DFT results

Compound  System  Functional  Remark  Result
wurtzite AlN with P on 2.08% of the anion sites  stress-free, Al48PN47 cell, lowest unconstrained path found for polarization reversal in 48 formula units  HSE06 on r²SCAN+rVV10 geometries  not checked against measurements  polarization reversal barrier 86.8 meV per formula unit
polar orthorhombic HfO2 (space group 29) with cation-site Na at 6.25% and compensating O vacancies on 4.69% of the O sublattice  zero stress, single Hf30Na2O61 SQS, homogeneous polarization switching via the tetragonal phase  GGA-PBEsol  not checked against measurements; the tetragonal structure is distorted  polarization reversal barrier 13.8 meV per formula unit; relative energy of the reversed state (initial state = 0, dopants not redistributed) 7.4 meV per formula unit; ferroelectric polarization P_s along c, half of the total reversal 2P_s 37.9 μC/cm²
polar orthorhombic (Pca21) ZrO2 with Ca on 6.25% of the cation sites and Mo on 6.25% of the cation sites  stress-free, one quasi-random Zr28Ca2Mo2O64 cell, uniform polarization reversal through the tetragonal structure  HSE06 on r²SCAN+rVV10 geometries  not checked against measurements; probably an upper bound  polarization reversal barrier 11.4 meV per formula unit
wurtzite-structure AlN containing 16.7 at.% calcium and 16.7 at.% zirconium relative to total cations  biaxially strained (-2%) (0001) film, single Al32Ca8Zr8N48 SQS, coherent polarization reversal through the layered hexagonal phase  LDA  not checked against measurements  polarization reversal barrier 386.2 meV per formula unit; relative energy of the reversed state (initial state = 0, dopants not redistributed) -16.6 meV per formula unit; ferroelectric polarization P_s along c, half of the total reversal 2P_s 123.3 μC/cm²
polar orthorhombic ZrO2 (space group 29) with cation-site Lu at 6.25% and compensating O vacancies on 1.56% of the O sublattice  0% biaxially strained (001) film, disorder represented by a single Zr30Lu2O63 SQS, concerted polarization flip via Pbcm as the oxygens pass between cations from one side of their plane to the other  r²SCAN  not checked against measurements  polarization reversal barrier 150.8 meV per formula unit; relative energy of the reversed state (initial state = 0, dopants not redistributed) 2.0 meV per formula unit; ferroelectric polarization P_s along c, half of the total reversal 2P_s 67.5 μC/cm²
polar orthorhombic Hf0.5Zr0.5O2 (space group 29) with cation-site Zn at 3.12% and compensating O vacancies on 1.56% of the O sublattice  (001) film, +2% biaxial strain, Zr16Hf15ZnO63 SQS cell, homogeneous polarization switching with polar and spacer layers interchanged  LDA  not checked against measurements  polarization reversal barrier 23.9 meV per formula unit; relative energy of the reversed state (initial state = 0, dopants not redistributed) 12.8 meV per formula unit; ferroelectric polarization P_s along c, half of the total reversal 2P_s 46.7 μC/cm²
wurtzite-structure AlN containing 8.33 at.% strontium and 8.33 at.% tin relative to total cations  zero pressure, single Al40Sr4Sn4N48 SQS realization, lowest switching path found with all atoms free to move independently, 48 f.u.  GGA-PBEsol  not checked against measurements  polarization reversal barrier 70.5 meV per formula unit
HfO2:(Y,Ta) in the polar Pca2₁ phase, on 6.25% and 6.25% of cation sites respectively  -2% biaxially strained (001) film, disorder represented by a single Hf28Y2Ta2O64 SQS, concerted polarization flip via Pbcm as the oxygens pass between cations from one side of their plane to the other  GGA-PBEsol  not checked against measurements  polarization reversal barrier 140.8 meV per formula unit; relative energy of the reversed state (initial state = 0, dopants not redistributed) 0.0 meV per formula unit; ferroelectric polarization P_s along c, half of the total reversal 2P_s 66.9 μC/cm²
polar orthorhombic Hf0.5Zr0.5O2 (space group 29) with cation-site Sr at 3.12% and compensating O vacancies on 1.56% of the O sublattice  +3% biaxially strained (001) film, disorder represented by a single Zr16Hf15SrO63 SQS, concerted polarization flip via Pbcm as the oxygens pass between cations from one side of their plane to the other  HSE06 on r²SCAN+rVV10 geometries  not checked against measurements  polarization reversal barrier 196.6 meV per formula unit
polar orthorhombic HfO2 (space group 29) with cation-site Gd at 12.5% and compensating O vacancies on 3.12% of the O sublattice  +2% biaxially strained (001) film, disorder represented by a single Hf28Gd4O62 SQS, concerted polarization flip via Pbcm as the oxygens pass between cations from one side of their plane to the other  LDA  not checked against measurements  polarization reversal barrier 174.1 meV per formula unit; relative energy of the reversed state (initial state = 0, dopants not redistributed) 24.5 meV per formula unit; ferroelectric polarization P_s along c, half of the total reversal 2P_s 68.7 μC/cm²
Hf0.5Zr0.5O2:(Ba,Ta) in the polar Pca2₁ phase, on 3.12% and 6.25% of cation sites respectively  zero stress, single Zr15Hf14Ta2BaO64 SQS, homogeneous polarization switching via the tetragonal phase  LDA  not checked against measurements  polarization reversal barrier 49.5 meV per formula unit; relative energy of the reversed state (initial state = 0, dopants not redistributed) -7.7 meV per formula unit; ferroelectric polarization P_s along c, half of the total reversal 2P_s 57.0 μC/cm²
wurtzite ZnO with Na on 25% of the cation sites and Al on 25% of the cation sites  stress-free, one quasi-random Zn24Na12Al12O48 cell, lowest unconstrained path found for polarization reversal in 48 formula units  r²SCAN+rVV10  not checked against measurements  polarization reversal barrier 23.8 meV per formula unit
polar orthorhombic Hf0.5Zr0.5O2 (space group 29) with cation-site Sr at 6.25% and compensating O vacancies on 3.12% of the O sublattice  -2% biaxially strained (111) film, disorder represented by a single Hf15Zr15Sr2O62 SQS, concerted polarization flip via Pbcm as the oxygens pass between cations from one side of their plane to the other  r²SCAN  not checked against measurements  polarization reversal barrier 128.8 meV per formula unit; relative energy of the reversed state (initial state = 0, dopants not redistributed) 2.8 meV per formula unit; ferroelectric polarization P_s along c, half of the total reversal 2P_s 63.5 μC/cm²
wurtzite-structure GaN containing 25 at.% beryllium and 25 at.% silicon relative to total cations  cell relaxed to zero stress, single Ga24Be12Si12N48 SQS, all units switched together via the layered hexagonal phase  LDA  not checked against measurements  polarization reversal barrier 471.6 meV per formula unit; relative energy of the reversed state (initial state = 0, dopants not redistributed) 2.2 meV per formula unit; ferroelectric polarization P_s along c, half of the total reversal 2P_s 149.5 μC/cm²
polar orthorhombic HfO2 (space group 29) with cation-site Sc at 12.5% and compensating O vacancies on 3.12% of the O sublattice  (111) film, -2% biaxial strain, Hf28Sc4O62 SQS cell, homogeneous polarization switching with polar and spacer layers interchanged  LDA  not checked against measurements  polarization reversal barrier 69.0 meV per formula unit; relative energy of the reversed state (initial state = 0, dopants not redistributed) 45.6 meV per formula unit; ferroelectric polarization P_s along c, half of the total reversal 2P_s 52.8 μC/cm²
polar orthorhombic HfO2 (space group 29) with cation-site Ca at 6.25% and compensating O vacancies on 3.12% of the O sublattice  Hf30Ca2O62 SQS (one configuration), (111) film strained biaxially by +2%, collective polarization reversal, o-t-o path  r²SCAN+rVV10  not checked against measurements; the tetragonal structure is distorted  polarization reversal barrier 39.4 meV per formula unit; relative energy of the reversed state (initial state = 0, dopants not redistributed) 33.4 meV per formula unit; ferroelectric polarization P_s along c, half of the total reversal 2P_s 38.7 μC/cm²; spontaneous polarization in the film thickness direction 21.9 μC/cm²
polar o-phase (Pca21) Hf0.5Zr0.5O2 containing uncompensated O vacancies at a site concentration of 3.12%  0% biaxially strained (111) film, disorder represented by a single Hf16Zr16O62 SQS, concerted polarization flip via Pbcm as the oxygens pass between cations from one side of their plane to the other  r²SCAN  not checked against measurements  polarization reversal barrier 149.3 meV per formula unit; relative energy of the reversed state (initial state = 0, dopants not redistributed) 0.8 meV per formula unit; ferroelectric polarization P_s along c, half of the total reversal 2P_s 66.9 μC/cm²
wurtzite-type Al0.75Sc0.25N containing Si at 6.25% of cation sites and charge-balancing cation vacancies at 2.08% of cation sites  biaxially strained (-1%) (0001) film, single Al32Sc12Si3N48 SQS, coherent polarization reversal through the layered hexagonal phase  HSE06 on r²SCAN+rVV10 geometries  not checked against measurements  polarization reversal barrier 348.6 meV per formula unit
polar orthorhombic (Pca21) HfO2 with Gd on 6.25% of the cation sites and compensating vacancies on 1.56% of the O sites  (001) film at +2% biaxial strain, one quasi-random Hf30Gd2O63 cell, uniform polarization reversal with oxygen crossing the cation planes, through Pbcm  GGA-PBEsol  not checked against measurements  polarization reversal barrier 165.2 meV per formula unit; relative energy of the reversed state (initial state = 0, dopants not redistributed) 4.3 meV per formula unit; ferroelectric polarization P_s along c, half of the total reversal 2P_s 69.3 μC/cm²
polar orthorhombic ZrO2 (space group 29) with cation-site In at 6.25% and compensating O vacancies on 1.56% of the O sublattice  +2% biaxially strained (001) film, disorder represented by a single Zr30In2O63 SQS, concerted polarization flip via Pbcm as the oxygens pass between cations from one side of their plane to the other  LDA  not checked against measurements  polarization reversal barrier 143.0 meV per formula unit; relative energy of the reversed state (initial state = 0, dopants not redistributed) 12.4 meV per formula unit; ferroelectric polarization P_s along c, half of the total reversal 2P_s 67.9 μC/cm²
polar orthorhombic ZrO2 (space group 29) with cation-site Eu at 6.25% and compensating O vacancies on 1.56% of the O sublattice  zero stress, single Zr30Eu2O63 SQS, homogeneous polarization switching via the tetragonal phase  GGA-PBEsol  not checked against measurements  polarization reversal barrier 29.0 meV per formula unit; relative energy of the reversed state (initial state = 0, dopants not redistributed) 15.8 meV per formula unit; ferroelectric polarization P_s along c, half of the total reversal 2P_s 48.3 μC/cm²
wurtzite-structure ZnO with 8.33% of its cation sites occupied by Be  biaxially strained (-3%) (0001) film, single Zn44Be4O48 SQS, coherent polarization reversal through the layered hexagonal phase  HSE06 on r²SCAN+rVV10 geometries  not checked against measurements  polarization reversal barrier 352.4 meV per formula unit
polar orthorhombic (Pca21) HfO2 with La on 6.25% of the cation sites and compensating vacancies on 1.56% of the O sites  (111) film at 0% biaxial strain, one quasi-random Hf30La2O63 cell, uniform polarization reversal with the polar and spacer layers swapping roles  GGA-PBEsol  not checked against measurements; another path to the same state is lower  polarization reversal barrier 74.3 meV per formula unit
ZrO2:(Ba,W) in the polar Pca2₁ phase, on 3.12% and 3.12% of cation sites respectively  zero pressure, single Zr30BaWO64 SQS realization, lowest switching path found with all atoms free to move independently, 32 f.u.  r²SCAN+rVV10  not checked against measurements  polarization reversal barrier 14.7 meV per formula unit